Calculated properties

Formula  Symmetry  Theory  Result
C4H7N3O4S  P21/c  HSE06 hybrid DFT  calculated direct band gap 4.18 eV; calculated energy gap including spin-orbit interaction 4.05 eV
C13H14O2  P21  HSE06 hybrid DFT  calculated direct band gap 3.73 eV; calculated energy gap including spin-orbit interaction 3.73 eV
Na2PuBr5  Cmcm  HSE06 hybrid DFT  calculated direct band gap 3.53 eV
RbBa3SbO6  R-3c  HSE06 hybrid DFT  calculated direct band gap 4.28 eV; calculated energy gap including spin-orbit interaction 4.26 eV; calculated minimum vertical band gap in the presence of SOC 4.26 eV
CaY2O4  Cmcm  HSE06 hybrid DFT  calculated direct band gap 4.85 eV; calculated energy gap including spin-orbit interaction 4.72 eV
KNa2FeH6  P-1  HSE06 hybrid DFT  calculated direct band gap 3.49 eV
Ba2V5O9  P4/mmm  HSE06 hybrid DFT  calculated direct band gap 0.97 eV
CsPd2Te3  P-3m1  r²SCAN+rVV10  calculated direct band gap 0.76 eV; calculated energy gap including spin-orbit interaction 0.52 eV